Calculated properties

Calculations on an O atom (bonded to 3 Ga at 1.84 to 1.93 Å) in amorphous Ga-Zn oxide (Ga:Zn = 2:1) (defect-free, quenched sample 8) with HSE06 on r2SCAN geometries (remark: such values missed their lab check; a learned potential made the glass) yield a nuclear quadrupole coupling constant C_Q of ¹⁷O of 5.37 MHz. Calculations on an O atom (bonded to 1 In, 1 Ga and 2 Zn; to 2 Ga and 1 Zn without the defect; 3.62 Å from the defect) at interstitial H (charge -1; as a hydroxyl; nearest metals Ga at 2.3 Å, In at 2.5 Å, Ga at 2.5 Å, In at 2.6 Å and In at 2.9 Å) in In-Ga-Zn oxide (amorphous, 3:2:1 metal atomic ratio) with HSE06 on r2SCAN geometries (remark: such values missed their lab check; a learned potential made the glass; metals trap two of the electrons, and in HSE06 such forms are almost never as stable as charge +1; includes a lasting rearrangement of the glass) yield a nuclear quadrupole coupling constant C_Q of ¹⁷O of 3.16 MHz. Calculations on an O atom (bonded to 3 Ga; 3.34 Å from the defect) at an O vacancy (charge 0; the missing O was bonded to 1 In and 2 Ga; nearest metals In at 1.3 Å, Ga at 1.6 Å, In at 3.5 Å, Ga at 3.5 Å and Ga at 3.5 Å) in a-In-Ga-O (cation ratio In:Ga = 1:1) with LAK on r2SCAN geometries (remark: such values missed their lab check; a learned potential made the glass; includes a lasting rearrangement of the glass) yield a nuclear quadrupole coupling constant C_Q of ¹⁷O of 4.63 MHz. Calculations on an O atom (bonded to 3 Ga at 1.86 to 1.90 Å) in In-Ga-Zn oxide (amorphous, 2:3:1 metal atomic ratio) (defect-free, melt-quenched sample 8) with r²SCAN (remark: such values missed their lab check; a learned potential made the glass) yield a nuclear quadrupole coupling constant C_Q of ¹⁷O of 5.96 MHz and a ηQ of 0.43. With LAK on r2SCAN geometries, we obtain for an O atom (bonded to 3 In and 1 Zn; 3.05 Å from the defect) at an O vacancy holding one H (charge -1; as H on metal; the missing O was bonded to 3 In; nearest metals In at 1.7 Å, In at 1.9 Å, In at 2.2 Å, In at 3.3 Å and In at 3.7 Å) in a-In-Zn-O (cation ratio In:Zn = 2:1) (remark: such values missed their lab check; a learned potential made the glass; it may ionize in a larger cell; metals trap two of the electrons, and in HSE06 such forms are almost never as stable as charge +1; the sign means little, as η is near 1) a nuclear quadrupole coupling constant C_Q of ¹⁷O of 0.88 MHz. With LAK on r2SCAN geometries, we obtain for an O atom (bonded to 3 In; 3.33 Å from the defect) at two interstitial H from a split H2 (charge 0; as one H on metal and a hydroxyl; the metals nearest to either H are In at 1.7 Å, Zn at 2.5 Å, Ga at 2.6 Å, In at 2.6 Å and Ga at 3.0 Å) in In-Ga-Zn oxide (amorphous, 2:1:1 metal atomic ratio) (remark: such values missed their lab check; a learned potential made the glass; the structure isn't a minimum in HSE06) a nuclear quadrupole coupling constant C_Q of ¹⁷O of 4.70 MHz. Calculations on an O atom (bonded to 4 In; 3.95 Å from the defect) at interstitial H (charge -1; as a hydroxyl; nearest metals Ga at 2.5 Å, In at 2.6 Å, In at 2.6 Å, Ga at 2.6 Å and In at 3.1 Å) in amorphous In-Ga-Zn oxide (In:Ga:Zn = 3:1:1) with HSE06 on r2SCAN geometries (remark: such values missed their lab check; a learned potential made the glass; metals trap two of the electrons, and in HSE06 such forms are almost never as stable as charge +1) yield a nuclear quadrupole coupling constant C_Q of ¹⁷O of 2.90 MHz. With LAK on r2SCAN geometries, we obtain for an O atom (bonded to 1 In and 3 Zn; 3.32 Å from the defect) at an O vacancy (charge 0; the missing O was bonded to 4 Zn; nearest metals Zn at 1.6 Å, Zn at 1.6 Å, Zn at 1.7 Å, Zn at 2.1 Å and Ga at 3.5 Å) in In-Ga-Zn oxide (amorphous, 5:1:6 metal atomic ratio) (remark: such values missed their lab check; a learned potential made the glass) a nuclear quadrupole coupling constant C_Q of ¹⁷O of 2.20 MHz.